{"formula": "gaseous Mo(allyl)⁻", "case": "quintet, anion of: (allyl)molybdenum", "xc": "ωB97X-D3(BJ)", "remark": "a ground state's spin is unsure", "Hirshfeld charge on the Mo atom [e]": -0.26, "Hirshfeld charge on the allyl ligand [e]": -0.74, "Hirshfeld spin population on the Mo atom": 3.90, "Hirshfeld spin population on the allyl ligand": 0.10}
{"formula": "gaseous MoCl3Br⁺", "case": "doublet, cation of: bromotrichloromolybdenum", "xc": "ωB97X-D3(BJ)", "Hirshfeld charge on the Mo atom [e]": 0.73, "Hirshfeld charge on each Cl atom [e]": 0.05, "Hirshfeld charge on the Br atom [e]": 0.12, "Hirshfeld spin population on the Mo atom": 0.74, "Hirshfeld spin population on each Cl atom": 0.07, "Hirshfeld spin population on the Br atom": 0.07}
{"formula": "gaseous Mo(NtBu)Me2⁻", "case": "doublet, anion of: (tert-butylimido)dimethylmolybdenum", "xc": "ωB97X-D3(BJ)", "remark": "a ground state's spin is unsure", "Hirshfeld charge on the Mo atom [e]": 0.24, "Hirshfeld charge on the tert-butylimido ligand [e]": -0.49, "Hirshfeld charge on each methyl ligand [e]": -0.37, "Hirshfeld spin population on the Mo atom": 0.97, "Hirshfeld spin population on the tert-butylimido ligand": -0.04, "Hirshfeld spin population on each methyl ligand": 0.03}
{"formula": "gaseous MoBr(CO)3⁻", "case": "singlet, anion of: bromotricarbonylmolybdenum", "xc": "ωB97X-D3(BJ)", "Hirshfeld charge on the Mo atom [e]": 0.25, "Hirshfeld charge on the Br atom [e]": -0.40, "Hirshfeld charge on each carbonyl ligand [e]": -0.28}
{"formula": "gaseous Mo(NtBu)2(NH2)2", "case": "name: diamidobis(tert-butylimido)molybdenum", "xc": "ωB97X-D3(BJ)", "Hirshfeld charge on the Mo atom [e]": 0.77, "Hirshfeld charge on each tert-butylimido ligand [e]": -0.22, "Hirshfeld charge on each amido ligand [e]": -0.17}
{"formula": "gaseous Mo(NCMe)2", "case": "name: bis(acetonitrile)molybdenum", "xc": "ωB97X-D3(BJ)", "Hirshfeld charge on the Mo atom [e]": -0.28, "Hirshfeld charge on each acetonitrile ligand [e]": 0.14, "Hirshfeld spin population on the Mo atom": 3.58, "Hirshfeld spin population on each acetonitrile ligand": 0.21}
{"formula": "gaseous MoO2Br", "case": "name: bromodioxomolybdenum", "xc": "ωB97X-D3(BJ)", "Hirshfeld charge on the Mo atom [e]": 0.83, "Hirshfeld charge on each O atom [e]": -0.33, "Hirshfeld charge on the Br atom [e]": -0.16, "Hirshfeld spin population on the Mo atom": 0.92, "Hirshfeld spin population on each O atom": 0.03, "Hirshfeld spin population on the Br atom": 0.01}
{"formula": "gaseous MoH4⁺", "case": "quartet, rearranged, cation of: molybdenum tetrahydride", "xc": "ωB97X-D3(BJ)", "Hirshfeld charge on the Mo atom [e]": 0.93, "least positive Hirshfeld charge on one H atom [e]": -0.06, "most positive Hirshfeld charge on one H atom [e]": 0.10, "Hirshfeld spin population on the Mo atom": 2.90, "lowest Hirshfeld spin population on one H atom": 0.01, "highest Hirshfeld spin population on one H atom": 0.05}
{"formula": "gaseous MoF5(SMe)⁺", "case": "doublet, cation of: pentafluoro(methanethiolato)molybdenum", "xc": "ωB97X-D3(BJ)", "Hirshfeld charge on the Mo atom [e]": 1.17, "least positive Hirshfeld charge on one F atom [e]": -0.13, "most positive Hirshfeld charge on one F atom [e]": -0.10, "Hirshfeld charge on the methanethiolato ligand [e]": 0.45, "Hirshfeld spin population on the Mo atom": 0.01, "lowest Hirshfeld spin population on one F atom": -0.01}
{"formula": "gaseous Mo(PF3)⁻", "case": "quartet, anion of: (trifluorophosphine)molybdenum", "xc": "ωB97X-D3(BJ)", "remark": "a ground state's spin is unsure", "Hirshfeld charge on the Mo atom [e]": -0.53, "Hirshfeld charge on the trifluorophosphine ligand [e]": -0.47, "Hirshfeld spin population on the Mo atom": 2.88, "Hirshfeld spin population on the trifluorophosphine ligand": 0.12}
{"formula": "gaseous MoHF3", "case": "name: trifluorohydridomolybdenum", "xc": "ωB97X-D3(BJ)", "Hirshfeld charge on the Mo atom [e]": 0.85, "Hirshfeld charge on the H atom [e]": -0.09, "Hirshfeld charge on each F atom [e]": -0.25, "Hirshfeld spin population on the Mo atom": 1.71, "Hirshfeld spin population on the H atom": 0.02, "Hirshfeld spin population on each F atom": 0.09}
{"formula": "gaseous MoH2F4⁻", "case": "doublet, anion of: tetrafluorodihydridomolybdenum", "xc": "ωB97X-D3(BJ)", "Hirshfeld charge on the Mo atom [e]": 0.64, "Hirshfeld charge on each H atom [e]": -0.11, "least positive Hirshfeld charge on one F atom [e]": -0.36, "most positive Hirshfeld charge on one F atom [e]": -0.35, "Hirshfeld spin population on the Mo atom": 0.85, "Hirshfeld spin population on each H atom": 0.00}
{"formula": "gaseous MoCl4(NEt2)⁺", "case": "singlet, cation of: tetrachloro(diethylamido)molybdenum", "xc": "ωB97X-D3(BJ)", "remark": "the ion is at best metastable", "Hirshfeld charge on the Mo atom [e]": 0.79, "least positive Hirshfeld charge on one Cl atom [e]": -0.11, "most positive Hirshfeld charge on one Cl atom [e]": -0.01, "Hirshfeld charge on the diethylamido ligand [e]": 0.46}
{"formula": "gaseous MoCl3(NH2)⁺", "case": "doublet, cation of: amidotrichloromolybdenum", "xc": "ωB97X-D3(BJ)", "Hirshfeld charge on the Mo atom [e]": 0.82, "least positive Hirshfeld charge on one Cl atom [e]": 0.01, "most positive Hirshfeld charge on one Cl atom [e]": 0.02, "Hirshfeld charge on the amido ligand [e]": 0.15, "Hirshfeld spin population on the Mo atom": 0.79, "lowest Hirshfeld spin population on one Cl atom": 0.05}
{"formula": "gaseous Mo(CNMe)", "case": "name: (methyl isocyanide)molybdenum", "xc": "ωB97X-D3(BJ)", "remark": "a ground state's spin is unsure", "Hirshfeld charge on the Mo atom [e]": 0.25, "Hirshfeld charge on the methyl isocyanide ligand [e]": -0.25, "Hirshfeld spin population on the Mo atom": 4.15, "Hirshfeld spin population on the methyl isocyanide ligand": -0.15}
{"formula": "gaseous MoO2(acac)2⁺", "case": "doublet, cation of: bis(acetylacetonato)dioxomolybdenum", "xc": "ωB97X-D3(BJ)", "Hirshfeld charge on the Mo atom [e]": 0.95, "least positive Hirshfeld charge on one lone O on the central Mo [e]": -0.33, "most positive Hirshfeld charge on one lone O on the central Mo [e]": -0.29, "least positive Hirshfeld charge on one acetylacetonato ligand [e]": 0.10, "most positive Hirshfeld charge on one acetylacetonato ligand [e]": 0.56, "Hirshfeld spin population on the Mo atom": 0.00}
{"formula": "gaseous MoCl(NCMe)⁺", "case": "quintet, cation of: (acetonitrile)chloromolybdenum", "xc": "ωB97X-D3(BJ)", "Hirshfeld charge on the Mo atom [e]": 0.79, "Hirshfeld charge on the Cl atom [e]": -0.14, "Hirshfeld charge on the acetonitrile ligand [e]": 0.36, "Hirshfeld spin population on the Mo atom": 3.67, "Hirshfeld spin population on the Cl atom": 0.17, "Hirshfeld spin population on the acetonitrile ligand": 0.15}
{"formula": "gaseous Mo(C2H4)⁺", "case": "sextet, cation of: (ethylene)molybdenum", "xc": "ωB97X-D3(BJ)", "Hirshfeld charge on the Mo atom [e]": 0.74, "Hirshfeld charge on the ethylene ligand [e]": 0.26, "Hirshfeld spin population on the Mo atom": 4.72, "Hirshfeld spin population on the ethylene ligand": 0.28}
{"formula": "gaseous MoCl6⁺", "case": "doublet, rearranged, cation of: molybdenum hexachloride", "xc": "ωB97X-D3(BJ)", "Hirshfeld charge on the Mo atom [e]": 0.69, "least positive Hirshfeld charge on one Cl atom [e]": 0.00, "most positive Hirshfeld charge on one Cl atom [e]": 0.14, "Hirshfeld spin population on the Mo atom": 0.76, "lowest Hirshfeld spin population on one Cl atom": 0.00, "highest Hirshfeld spin population on one Cl atom": 0.09}
{"formula": "gaseous Mo(C2H4)(CO)⁻", "case": "doublet, anion of: carbonyl(ethylene)molybdenum", "xc": "ωB97X-D3(BJ)", "remark": "a ground state's spin is unsure", "Hirshfeld charge on the Mo atom [e]": -0.01, "Hirshfeld charge on the ethylene ligand [e]": -0.49, "Hirshfeld charge on the carbonyl ligand [e]": -0.51, "Hirshfeld spin population on the Mo atom": 0.95, "Hirshfeld spin population on the ethylene ligand": 0.05, "Hirshfeld spin population on the carbonyl ligand": 0.00}
{"formula": "gaseous MoOF2", "case": "name: difluorooxomolybdenum", "xc": "ωB97X-D3(BJ)", "Hirshfeld charge on the Mo atom [e]": 0.90, "Hirshfeld charge on the O atom [e]": -0.33, "Hirshfeld charge on each F atom [e]": -0.29, "Hirshfeld spin population on the Mo atom": 1.89, "Hirshfeld spin population on the O atom": -0.04, "Hirshfeld spin population on each F atom": 0.08}
{"formula": "gaseous MoF5(OH)⁻", "case": "doublet, anion of: pentafluoro(hydroxo)molybdenum", "xc": "ωB97X-D3(BJ)", "Hirshfeld charge on the Mo atom [e]": 0.86, "least positive Hirshfeld charge on one F atom [e]": -0.34, "most positive Hirshfeld charge on one F atom [e]": -0.29, "Hirshfeld charge on the hydroxo ligand [e]": -0.26, "Hirshfeld spin population on the Mo atom": 0.81, "lowest Hirshfeld spin population on one F atom": -0.01}
{"formula": "gaseous Mo(PF3)3", "case": "name: tris(trifluorophosphine)molybdenum", "xc": "ωB97X-D3(BJ)", "Hirshfeld charge on the Mo atom [e]": 0.31, "Hirshfeld charge on each trifluorophosphine ligand [e]": -0.10}
{"formula": "gaseous MoCl3(PMe3)2⁺", "case": "triplet, cation of: trichlorobis(trimethylphosphine)molybdenum", "xc": "ωB97X-D3(BJ)", "Hirshfeld charge on the Mo atom [e]": 0.51, "Hirshfeld charge on each Cl atom [e]": -0.11, "Hirshfeld charge on each trimethylphosphine ligand [e]": 0.41, "Hirshfeld spin population on the Mo atom": 1.60, "Hirshfeld spin population on each Cl atom": 0.10, "Hirshfeld spin population on each trimethylphosphine ligand": 0.05}